Computed values

ωB97M-V/SMD//B3LYP-D4 with 12 explicit outer waters plus a DLPNO-CCSD(T) correction found without them run on protolysis of HS2O3⁻ in water (HS2O3⁻ ⇌ S2O3²⁻ + H⁺), ligand, in any protonation state: thiosulfate (remark: the method's mean absolute error on like measurements is 1.0 log units; a structure keeps a stray imaginary mode) finished: −log₁₀ K_a (T = 25 °C) = 2.3